DFT results

Au1 Cu2 Pd1 Sn2 (space group Imma) by r²SCAN → calculated bandgap energy 0.0 eV
Al3 As2 B1 P2 (space group Pmm2), S$_{P}$ defect (next to 4 Al), 1/18 substitution by HSE → calculated largest spacing between adjacent energy levels near the Fermi level 1.349 eV, calculated electronic gap between occupied and empty levels 0.000 eV
C4 Ta1 Zr4 (space group I4/m), (100) facet, 7.3-Å-thick slab by HSE → DOS near E$_F$ (about ±0.2 eV) 0.317 states/eV per atom
rhombohedral BaBiO3 (space group R-3), (11-20) surface, 12.4 Å film by HSE → VBM depth below vacuum 5.4 eV
Mg2InN (space group R-3m), (11-20) surface, 6.4 Å film by HSE → work function Φ 3.6 eV
Ag1 Au1 Sc1 Y1 (space group P4mm), (110) facet, 9.7-Å-thick slab by PET-OMAD-S (machine-learned potential) → surface energy per unit area 1.0 J/m²
InAlI4 (space group P21/m), neutral I interstitial, 24-atom cell by r²SCAN → net μ$_{spin}$ per cell 1 Bohr magnetons, maximum local spin moment 0.313 Bohr magnetons
ordered Sc$_2$Hf$_{0.5}$Ti$_{0.5}$O$_5$ (space group Cm) by DD-RSH-CAM → calculated largest spacing between adjacent energy levels near the Fermi level 6.766 eV, calculated electronic gap between occupied and empty levels 6.766 eV